First-principles data

Task: estimate the optB86b-vdW result for NbNaI₂Cl₆ [No. 2].
Answer: calculated density 3.27 g/cc and formation energy ΔEcp relative to the most competing phases 47 meV atom⁻¹

Task: estimate the r2SCAN+rVV10 result for BiAgBr₄ [No. 74].
Answer: calculated density 5.59 g/cc, formation energy ΔEcp relative to the most competing phases 20 meV atom⁻¹ and E_coh 2.61 eV/atom

Task: estimate the r²SCAN result for Nb4AlC3 [P63/mmc].
Answer: calculated density 6.95 g/cc, formation energy ΔEcp relative to the most competing phases 10 meV atom⁻¹, E_coh 7.17 eV/atom and total density of states (TDOS) at EF 0.28 per eV per atom
As measured, Nb4AlC3 (P63/mmc) has a density of 6.98 g/cm³.

Task: estimate the r2SCAN+rVV10 result for Ba₂SeCl₂ [No. 139].
Answer: calculated density 4.92 g/cc, formation energy ΔEcp relative to the most competing phases 159 meV atom⁻¹ and E_coh 4.57 eV/atom

Task: estimate the r²SCAN result for KRbGe₂I₆ [No. 146].
Answer: calculated density 3.87 g/cc, formation energy ΔEcp relative to the most competing phases 18 meV atom⁻¹ and E_coh 2.55 eV/atom

Q: What does r2SCAN+rVV10 give for ScAgS₂ [No. 113]?
A: The calculated density is 4.72 g/cc, the formation energy ΔEcp relative to the most competing phases is 42 meV atom⁻¹ and the E_coh is 4.78 eV/atom.

Task: estimate the r2SCAN+rVV10 result for Al₂Mo₃B₁₀ [No. 166].
Answer: calculated density 5.71 g/cc, formation energy ΔEcp relative to the most competing phases 60 meV atom⁻¹, E_coh 6.14 eV/atom and total density of states (TDOS) at EF 0.34 per eV per atom

Task: estimate the r²SCAN result for LaTaN2Se [P4mm].
Answer: calculated density 7.46 g/cc, formation energy ΔEcp relative to the most competing phases 144 meV atom⁻¹ and E_coh 6.40 eV/atom

Q: What does r²SCAN give for In₂AgNa₃ [No. 227]?
A: The calculated density is 4.25 g/cc, the formation energy ΔEcp relative to the most competing phases is -6 meV atom⁻¹, the E_coh is 2.01 eV/atom and the total density of states (TDOS) at EF is 0.36 per eV per atom.

Task: estimate the r²SCAN result for LuP₃O₉ [No. 20].
Answer: calculated density 4.28 g/cc and E_coh 5.77 eV/atom

Q: What does r²SCAN give for Ti₂Zr [No. 191]?
A: The calculated density is 5.27 g/cc, the formation energy ΔEcp relative to the most competing phases is 33 meV atom⁻¹, the E_coh is 4.99 eV/atom and the total density of states (TDOS) at EF is 0.80 per eV per atom.

Task: estimate the r2SCAN+rVV10 result for CuTe₂ [No. 164].
Answer: calculated density 7.59 g/cc, E_coh 3.06 eV/atom and total density of states (TDOS) at EF 0.496 per eV per atom

Q: What does r²SCAN give for Ni₃CuO₄ [No. 221]?
A: The calculated density is 6.96 g/cc, the formation energy ΔEcp relative to the most competing phases is 46 meV atom⁻¹, the E_coh is 4.67 eV/atom and the total density of states (TDOS) at EF is 0.19 per eV per atom.

Task: estimate the r²SCAN result for TaSrN₂ [No. 166].
Answer: calculated density 9.35 g/cc, formation energy ΔEcp relative to the most competing phases 144 meV atom⁻¹, E_coh 6.05 eV/atom and total density of states (TDOS) at EF 0.34 per eV per atom

Task: estimate the r²SCAN result for RhLaSeO₆ [No. 149].
Answer: calculated density 6.00 g/cc, formation energy ΔEcp relative to the most competing phases 71 meV atom⁻¹ and E_coh 4.89 eV/atom

Task: estimate the r²SCAN result for TiFeP [Pnma].
Answer: calculated density 5.93 g/cc, formation energy ΔEcp relative to the most competing phases -80 meV atom⁻¹, E_coh 5.23 eV/atom and total density of states (TDOS) at EF 0.58 per eV per atom

Task: estimate the r2SCAN+rVV10 result for In₃AsSe₃ [No. 156].
Answer: calculated density 5.54 g/cc, formation energy ΔEcp relative to the most competing phases 41 meV atom⁻¹ and E_coh 3.27 eV/atom

Q: What does r2SCAN+rVV10 give for BiLaO₃ [No. 62]?
A: The calculated density is 8.05 g/cc, the formation energy ΔEcp relative to the most competing phases is 128 meV atom⁻¹ and the E_coh is 5.52 eV/atom.

Q: What does r2SCAN+rVV10 give for TiO(SeO4) [P21/c]?
A: The calculated density is 3.82 g/cc and the E_coh is 4.89 eV/atom.

Task: estimate the r²SCAN result for Rh₂LiB₂ [No. 141].
Answer: calculated density 7.15 g/cc, formation energy ΔEcp relative to the most competing phases 211 meV atom⁻¹, E_coh 5.24 eV/atom and total density of states (TDOS) at EF 0.34 per eV per atom

Task: estimate the r2SCAN+rVV10 result for In₂Te₂Se [No. 9].
Answer: calculated density 5.51 g/cc, formation energy ΔEcp relative to the most competing phases 7 meV atom⁻¹ and E_coh 3.09 eV/atom

Task: estimate the r2SCAN+rVV10 result for CdBa₂Te₃ [No. 62].
Answer: calculated density 5.70 g/cc, formation energy ΔEcp relative to the most competing phases -7 meV atom⁻¹ and E_coh 3.80 eV/atom

Task: estimate the r2SCAN+rVV10 result for Cd₂Ca₂P₂Te [No. 166].
Answer: calculated density 4.74 g/cc, formation energy ΔEcp relative to the most competing phases 8 meV atom⁻¹ and E_coh 3.44 eV/atom

Q: What does GGA-PBE give for SnAl₆Ga₄ [No. 139]?
A: The calculated density is 4.56 g/cc, the formation energy ΔEcp relative to the most competing phases is 40 meV atom⁻¹, the E_coh is 3.08 eV/atom and the total density of states (TDOS) at EF is 0.43 per eV per atom.